Calculated properties

1. NaPb12MoS14 in R-3, (02-21) surface: r2SCAN+rVV10 E_surf 0.49 J/m2
2. Cs₂Zr₇Ta₂C₆Bi₄ in R3̄, No. 148: r²SCAN (remark: the magnetic order is undecided) net magnetization 0.04 Bohr magnetons per atom
3. LiMgTiTaO6 in R3: r²SCAN net magnetization 0.00 Bohr magnetons per atom
4. Mg₁₃Cu₂O₁₆ in C2/m, No. 12: r2SCAN+U+rVV10 computed electronic band gap 0.45 eV
5. AcSnGe in Cmcm: DFT-LDA bulk modulus 64 GPa
6. (1 0 0)-oriented RuTeSe surface in Pbca, No. 61: r²SCAN E_surf 0.99 J/m2
7. Zn₅Sr₇Si₅ in P6̄m2, No. 187: r2SCAN+rVV10 net magnetization 0.00 Bohr magnetons per atom
8. V₂U₂CuKO₁₂ in P2₁/c, No. 14: DD-r2SCANH with spin-orbit coupling difference between the lowest direct and fundamental band gaps (E_dir − Eg) in DD-r2SCANH 0.00 eV
9. Hf5CuGe3 in P63/mcm: r²SCAN bulk modulus 144 GPa
10. V₂RhGaO₈ in C2/m, No. 12: r2SCAN+U bulk modulus 110 GPa
11. rock-salt ScN in Fm-3m, (100) surface: band alignment in G0W0 (on r2SCAN's bands) E_vac − E_VBM at the G0W0 level 4.37 eV, electron affinity χ of the lowest-energy surface from G_0W_0 3.29 eV
12. Y₂SeS₂ in Immm, No. 71: r2SCAN+rVV10 bulk modulus 56 GPa
13. (0 0 1)-oriented Ba₂OTe surface in P4/nmm, No. 129: DD-RSH-CAM, as a correction to r2SCAN ionisation energy of the most stable surface (DD-RSH-CAM) 4.85 eV, DD-RSH-CAM electron affinity 1.61 eV
14. FeMnTaScSi₂ in Pmc2₁, No. 26: r²SCAN shear modulus 92 GPa, E 230 GPa
15. Sn3O2Br2 in Cmcm: HSE computed lowest direct bandgap 2.32 eV, bandgap calculated with spin–orbit coupling (SOC) 2.31 eV
16. Zr₂₁Si₆C₆N₂₂ in R3̄m, No. 166: r²SCAN formation energy -1.56 eV per atom